r²SCAN+rVV10 run on polar o-Hf0.5Zr0.5O2 with 18.8% of the cations replaced by Y and 4.69% of the O sites left vacant as compensation, 0 GPa, Hf13Zr13Y6O61 quasirandom supercell, single configuration (remark: the polar phase is strongly distorted; a more distorted form of the stress-free polar phase is lower) finished: volume per cation site = 34.41 Å³, mean polar displacement of the anions from their fluorite sites = 0.204 Å
harmonic transition-state theory on optB88-vdW//rev-vdW-DF2 run on decomposition of O2* to 2 O* on Si-terminated CoSi2(111) (remark: the same calculation in rev-vdW-DF2 missed its lab check on barriers; it probably has a faster way to split; no saddle, as the path falls straight to the products; a reactant or product has no intact minimum) finished: log10 of the backward rate constant in s⁻¹ (300 °C, per site at unit coverages) = -13.9
PBEsol on rescaled r²SCAN geometries run on NiAl [Pm-3m], free-standing 3.04 nm thick (110) film, 15 atomic layers, with 8.6 H atoms/nm² adsorbed in an ordered layer on the top face, 300 K, current along [001] (remark: not checked against measurements) finished: ballistic conductance per width (Fermi level shifted by -0.2 eV) = 34.2 G₀/nm, ballistic conductance per width (Fermi level shifted by -0.1 eV) = 34.4 G₀/nm, ballistic conductance per width (Fermi level shifted by +0.1 eV) = 32.2 G₀/nm, ballistic conductance per width (Fermi level shifted by +0.2 eV) = 29.5 G₀/nm
PBEsol on rescaled r²SCAN geometries run on cubic TiN (titanium mononitride) [Fm-3m, cubic], V_Ti–He complex, nearest neighbors of He: 6 N (remark: not checked against measurements) finished: binding energy of interstitial He to the vacancy (positive if they attract, without zero-point energy) = 3.94 eV, binding energy of interstitial He to the vacancy (positive if they attract, with zero-point energy from r2SCAN) = 3.98 eV
RPBE//rev-vdW-DF2 run on CHOH adsorbed on Mo(110) already carrying 5.3 Br adatoms per square nanometre, slab area 1.12 × 10⁻¹⁴ cm² per cell (remark: the same calculation in rev-vdW-DF2 missed its lab check on clean surfaces; the layer rearranges into a higher form than its reference, and a lower one may exist; an adsorbed state may be short-lived) finished: formation energy (against CH4(g), H2O(g) and H2(g)) = 2.38 eV, change in adsorption energy from the clean surface (positive if weaker) = 0.63 eV
DFT-r2SCAN run on 4H-carborundum, boron-on-carbon substitution, most stable configuration of each charge state (remark: not checked against measurements) finished: lowest principal value of the elastic dipole (positive if it expands the crystal) (charge +1, Fermi level at the valence band top) = 5.2 eV, middle principal value of the elastic dipole (positive if it expands the crystal) (charge +1, Fermi level at the valence band top) = 5.2 eV, highest principal value of the elastic dipole (positive if it expands the crystal) (charge +1, Fermi level at the valence band top) = 9.9 eV
transition-state theory on r²SCAN+rVV10 (no better than guessing on published processes) run on pristine TiN(100) compared to amorphous Si3N4 bearing NH2 (4.3 nm⁻²) and NH (4.3 nm⁻²), initial uptake of bis(ethylcyclopentadienyl)ruthenium after the inhibitor hexafluoroacetylacetone (enol) (100 Pa; a full layer wherever it stays), precursor pressure at the surface 10 Pa (remark: this method missed its lab check on sticking probabilities; first steps on ideal surfaces, not a film's selectivity; one patch of a glass that a learned potential made; the slab has a lower form; this approach missed its lab check on selectivity; uptake on TiN(100) may be too low) finished: log10 of the uptake rate on TiN(100) over that on Si3N4 (150 °C) = 7.4, log10 of the uptake rate on TiN(100) over that on Si3N4 (250 °C) = 5.1, log10 of the uptake rate on TiN(100) over that on Si3N4 (350 °C) = 3.5
DFT-r2SCAN run on beta-gallia [C2/m, monoclinic], technetium-on-gallium substitution, Ga sublattice position coordinated by 6 O atoms, mean separation 2.00 Å, total spin magnetization 2 μB (charge state +2), 3 μB (charge state +1) finished: mass-weighted displacement ΔQ between the charge states (+2/+1) = 1.55 amu^½ Å, largest displacement of an atom between the charge states (+2/+1) = 0.10 Å
DFT-HSE06 run on V_O–S complex near the a-Al2O3/a-InGaZnO4 interface, 0.4 Å into the a-Al2O3 from interface 2 (remark: one site in one model) finished: net spin moment (charge state +1) = 1 μB, length of the S atom's shortest bond, to Al (charge state +1) = 2.335 Å, intrinsic atomic orbital (IAO) charge of the S atom (charge state +1) = -0.13 e, largest Hirshfeld spin of one atom, on O (charge state +1) = 0.42 μB
r²SCAN+rVV10 run on As• defect bonded to one each of Al, Ga and In near the Al2O3/In0.5Ga0.5As(001) (As-terminated) interface, 1.0 Å into the In0.5Ga0.5As from interface 2, the lower As-terminated (001) face of In0.5Ga0.5As against Al2O3, total charge 0, reaction: As-H + HF → As-F + H2 (remark: one path at one site in one model; an end point may not be fully relaxed; the path dips below its start; not checked against measurements) finished: reaction energy (final less initial state) = 0.88 eV
DFT-PBEsol run on wurtzite AlN with 8.33% B and 8.33% Lu on the cation sublattice, fully relaxed, one Al40B4Lu4N48 SQS, uniform switching through the layered hexagonal (P6_3/mmc) structure (remark: the same calculation in r2SCAN+rVV10 missed its lab check; real films switch at far lower fields) finished: intrinsic coercive field from the path's steepest slope (forward) = 26.4 MV/cm, intrinsic coercive field from the path's steepest slope (backward) = 28.5 MV/cm
r²SCAN+rVV10 run on (001)-oriented polar orthorhombic Hf0.5Zr0.5O2 (space group Pca2_1) between short-circuited (110)-oriented tungsten electrodes, 8 cation planes thick, ordered alloy, bcc W strained to fit the film, abrupt single-domain model, polarization counted from cubic fluorite, with Ta in place of all the outermost cations and 1/2 O added for each outermost cation at its top interface, polarized away from the top interface (remark: not checked against measurements) finished: shift of the top interface's electron barrier from the stoichiometric interface's = 0.33 eV
DFT-HSE06 run on C [Fd-3m], O on C's site, charge -1, spin 1/2, about Cs symmetry, nucleus: C with 4 C at 1.53 to 1.55 Å, 2.32 Å from the atom with the most spin, mean of 2 alike finished: principal ¹³C hyperfine value (smallest in size) = 36.2 MHz, principal ¹³C hyperfine value (middle in size) = 36.6 MHz, principal ¹³C hyperfine value (largest in size) = 47.3 MHz, core-polarization part of the isotropic ¹³C hyperfine coupling = -2.89 MHz
HSE06 on r²SCAN+rVV10 geometries run on wurtzite AlN with Mg on 25% of the cation sites and Ta on 12.5% of the cation sites, (0001) film at +3% biaxial strain, one quasi-random Al30Mg12Ta6N48 cell (remark: this method missed its lab check) finished: calculated band gap (counting any defect levels) = 2.87 eV
DFT-r2SCAN run on amorphous indium-gallium oxide (3:1 In:Ga), In atom (bonded to 4 O and 1 H; to 4 O without the defect; 1.96 Å from the defect) at interstitial H (charge -1; as H on metal; nearest metals In at 1.9 Å, In at 2.0 Å, In at 3.2 Å, In at 3.4 Å and In at 3.5 Å) (remark: not checked against measurements; a learned potential made the glass; usually not the lowest form at this charge; without the cell's charged background, about 0.2 eV higher per unit of positive charge; with the core hole its sign may differ) finished: initial-state In 1s binding-energy shift (relative to its element's mean in the defect-free film) = 0.14 eV, initial-state In 1s binding-energy shift (relative to the same atom without the defect) = -0.41 eV
harmonic transition-state theory on rev-vdW-DF2 run on cleavage of adsorbed SiCl into coadsorbed Cl and Si on an Rh(211) surface with a preexisting Si coverage of 23.4 nm⁻², slab area 1.07 × 10⁻¹⁴ cm² per cell (remark: this method missed its lab check on clean surfaces' barriers; the surface itself rearranges; the layer rearranges into a lower form than its reference; an adsorbed state may be short-lived; the layer has a lower arrangement that the search missed; the barrier may be far too high, as the path may not begin at the reactant's lowest pose; counts from the reactant's rearranged layer; the top may be too high, as its layer is in a higher form than the reactant's; only an estimate, as no saddle converged; may be too fast, as any rise to the separated fragments isn't counted) finished: log10 of the forward rate constant in s⁻¹ (200 °C) = 6.5, log10 of the forward rate constant in s⁻¹ (300 °C) = 7.6, log10 of the forward rate constant in s⁻¹ (400 °C) = 8.3
rev-vdW-DF2//r²SCAN+rVV10 run on otherwise adsorbate-free Si0.5Ge0.5(001) 2×1 surface, epitaxially strained to Si (−2.0%), reaction Ge2H5* → GeH2* + GeH3* (decomposition of an adsorbed fragment; the group's GeH3 moves to a surface Si atom that is two bonds from its site, and its Ge atom bonds to a surface Si atom that is bonded to its site) at the two atoms of one dimer (Si-Ge2H5 and Si-H), slab model with a 2.36 nm² lateral cell (remark: not checked against measurements; one random arrangement of the alloy) finished: reaction energy (to the product, at the best site found) = -0.44 eV
DFT-PBEsol run on α-cristobalite SiO2(101) with 4.9 single silanols per nm², band of the Mo-C stretch of C bonded to Mo and O (the lower in wavenumber of 2 such; one mode per cell) at the reacting site after the step Mo(CO)6 → Mo(CO)5* + CO, 1.6 nm² cell (remark: not checked against measurements; the product may have lower forms) finished: infrared intensity (per cell, field normal to the surface) = 0.8 km/mol
B3LYP-D4/C-PCM run on first transition state in the aqueous cleavage of the Si-N bond of Si(NH2)-NH at a corner of the cage Si4(NH)6, whose other corners bear H (a cluster model of silicon nitride) by OH⁻, 3 further explicit waters, etchant at 1 mol/L, associative path; at this point: Si-O forms finished: Si-N distance (bond to the leaving group) = 1.784 Å, magnitude of the imaginary frequency = 142 cm-1, Si-O distance (forming bond) = 2.488 Å, angle between the forming bond and the bond to the leaving group = 77 degrees
ωB97M-V//ωB97X-D3(BJ) run on ion-pair production in the gas phase (e + SnCl(NH2)3 → Sn(NH2)3⁺ + Cl⁻ + e) (remark: not checked against measurements; a structure keeps a stray imaginary mode) finished: thermochemical threshold energy at 0 K = 6.92 eV
rev-vdW-DF2 run on CH3CH2CH2C adsorbed on W(110) finished: shortest bond from adsorbate C to surface W = 2.09 Å, longest C-C bond length within the adsorbate = 1.53 Å
LC-ωPBE-D3(BJ)/SMD//B3LYP-D4 run on the aqueous cleavage of the Si-O bond of Si(NH2)2(OH)-OSiH3 (a cluster model of silicon oxynitride) by H3PO4, 3 further explicit waters, etchant at 1 mol/L, associative path (remark: this method missed its lab check) finished: Gibbs energy of the third intermediate relative to the separated reactants (adduct, 25 °C) = -55.1 kJ/mol, Gibbs energy of the fourth intermediate relative to the separated reactants (adduct, 25 °C) = -14.8 kJ/mol, Gibbs energy of the fifth transition state relative to the separated reactants (Si-O breaks, 25 °C) = 11.0 kJ/mol, Gibbs energy of the product complex relative to the separated reactants (25 °C) = 1.8 kJ/mol
RPBE run on Ti substituting for Co at the coincidence interface of Si-terminated CoSi2(111) with β-Si3N4(0001), solute coverage 1 atom per 0.49 nm², 4:1 coincidence cell, 0° rotation, Si3N4 strained -1.2% and -1.2% (remark: the same calculation in r2SCAN missed its lab check; an idealized interface, with no sites tried inside the Si3N4; the fracture surfaces are metastable) finished: Rice-Wang change in the work of separation per solute atom (negative if embrittling) (solute on the CoSi2 fracture surface) = 0.02 eV
DFT-HSE06 run on an N vacancy near the interface of SiO2 on the polar faces of GaN, 1.3 Å into the GaN from interface 1, the Ga face, (0001), of GaN against SiO2, at a site bonded to 4 Ga (remark: one site in one model; the defect moves or rebonds away from this site; includes a wider rearrangement of the stack; not converged with the cell's size; this method missed its lab check; includes rebonding) finished: mass-weighted displacement ΔQ between the charge states (+3/+1) = 16.8 amu^½ Å
DFT-r2SCAN run on low-density a-InGaZnO4 model with ρ = 5.24 g·cm⁻³, In atom (neighbours O at 2.10, 2.14, 2.16, 2.21, 2.32 and 2.33 Å; nearest metal In at 3.09 Å; 4.49 Å from the defect) at an O vacancy holding two H (charge +1; as two H on metals; the missing O was bonded to 2 In and 2 Zn; nearest metals In at 2.0 Å, In at 2.2 Å, Zn at 2.2 Å, Zn at 2.3 Å and Ga at 3.4 Å) (remark: a learned potential made the glass; this method's Ga and In couplings were 30 to 70% too small in two measured radicals; the isotropic part lacks core polarization; this form is never the stable one in HSE06) finished: isotropic ¹¹⁵In hyperfine coupling = -44.5 MHz, principal ¹¹⁵In hyperfine value (smallest in size) = -37.0 MHz, principal ¹¹⁵In hyperfine value (middle in size) = -47.4 MHz, principal ¹¹⁵In hyperfine value (largest in size) = -49.1 MHz
ωB97M(2)//PBE0-D3(BJ) run on gas-phase reaction MgCp2(py) → MgCp2 + pyridine, py: pyridine (remark: not checked against measurements) finished: bond dissociation enthalpy at 298 K = 39.0 kJ/mol
ωB97M-V/SMD//B3LYP-D4 run on fourth transition state in the aqueous cleavage of the Si-N bond of Si(OH)3-NHSiH3 (a cluster model of silicon nitride) by HO2⁻ (keeping its O-O bond), 3 further explicit waters, etchant at 1 mol/L, associative path; at this point: Si-N breaks finished: Si-N Wiberg bond order (bond to the leaving group) = 0.20, intrinsic atomic orbital charge on the central Si = 1.84 e, intrinsic atomic orbital charge on the leaving N = -0.97 e
r²SCAN+rVV10 run on a free-standing (100) film of 6 cation layers cut from polar orthorhombic (Pca21) Hf0.5Zr0.5O2, polar axis c, Hf and Zr in alternate planes, with 2 NH3 taken up on each face per 26 Å² cell (remark: not checked against measurements) finished: mean bond length of NH3 bound to 1 cation (at the polarization's positive face) = 2.45 Å, mean Bader charge of NH3 bound to 1 cation (at the polarization's positive face) = 0.02 e, mean bond length of O bound to 2 cations (at the polarization's positive face) = 2.04 Å, mean Bader charge of O bound to 2 cations (at the polarization's positive face) = -1.31 e, mean bond length of O bound to 3 cations (at the polarization's positive face) = 2.10 Å, mean Bader charge of O bound to 3 cations (at the polarization's positive face) = -1.32 e
DFT-r2SCAN run on excess K atom in non-crystalline Si2N2O, charge state +1, averaged over cells (remark: a learned potential made the glass) finished: Bader charge of K (at the transition state of migration) = 0.76 e, net spin moment (at the transition state of migration) = 0 μB, distance from K to its nearest atom (at the transition state of migration) = 2.19 Å, strain energy of the glass (at the transition state of migration) = 2.66 eV
rev-vdW-DF2 run on TiHF3* → TiF3* + H* step on the Al-terminated γ-TiAl(110) slab (remark: this method missed its lab check; the saddle is mainly another motion than the bond's breaking) finished: activation barrier from the adsorbed reactant = 0.49 eV
PBE0-D3(BJ) run on gas-phase reaction Ge(CH2Ph)Cl3 → GeCl3 + CH2Ph finished: bond dissociation enthalpy at 298 K = 264.7 kJ/mol, reaction entropy at 298 K and 1 bar = 186 J/(mol K)
scalar-relativistic PBE0 run on an isolated pair of neutral Ti and Sn atoms, lowest electronic state found, relative to the separate atoms (remark: not checked against measurements) finished: interaction energy (0.6 Å apart) = 1036.4 eV, interaction energy (0.7 Å apart) = 597.2 eV, interaction energy (0.8 Å apart) = 366.9 eV, interaction energy (0.9 Å apart) = 237.2 eV, interaction energy (1 Å apart) = 158.4 eV, interaction energy (1.1 Å apart) = 106.9 eV